Calculated properties

| formula | symmetry | system | functional | remark | result |
|---|---|---|---|---|---|
| Ru2TaTi | Cmmm | Hf-on-Ti substitution (Hf_Ti) (site 2 of 2), 1/6 substitution | r²SCAN | - | DOS within ~0.4 eV of E_F 0.974 states/eV per atom |
| MgSc2Pt2 | P4/mbm | neutral Pt interstitial, 30-atom cell | revTPSS | - | DOS within ~0.4 eV of E_F 0.634 states/eV per atom |
| PdMnYSi2 | - | (100) slab, ~8 Å thick, outermost Mn replaced by Re | r²SCAN | doubtful | vacuum work function 4.42 eV |
| Ti9ZnIn2 | P4/mmm | neutral Zn-on-Ti antisite (site 2 of 4), 24-atom cell | GGA-PBEsol | - | DOS within ~0.4 eV of E_F 1.233 states/eV per atom |
| Ni3Pd3FeMn | P4mm | - | GGA-PBEsol | - | volume per atom 12.5 A^3/atom |
| Ag2MgSiTe2S2 | C2 | - | GGA-PBEsol | - | volume per atom 25.3 A^3/atom |
| Sr4N2BrI | R-3m | neutral Sr vacancy (site 1 of 2), 32-atom cell, from the pure elements | DFT-LDA | doubtful: it includes the strain energy of another functional's geometry | defect formation enthalpy ΔH_f 5.38 eV |
| Al3Pd2RhHf3(10-10) surface | P-62m | d_slab = 18.6 Å | r²SCAN | - | surface formation energy 2.11 J/m^2 |
| Al4Ru5Cr | P4/mmm | - | PET-OMat-S (machine-learned potential) | - | heat of formation -0.51 eV/atom |
| Ba5Zn4Ga | P4/mmm | (110) surface, 11.3 Å film | DFT-LDA | doubtful: it includes the strain energy of another functional's geometry | surface formation energy 0.72 J/m^2 |
| Co3MnHf2 | P63/mmc | - | GGA-PBEsol | not the ground state | a 4.833 Å; lattice parameter c 7.756 Å |
| TaZr3C2N2 | R-3m | - | r²SCAN | - | a 3.240 Å; lattice parameter c 31.77 Å; theoretical density 8.737 g/cm³; nearest-neighbor distance averaged over all atoms 2.277 Å; shortest interatomic distance 2.254 Å |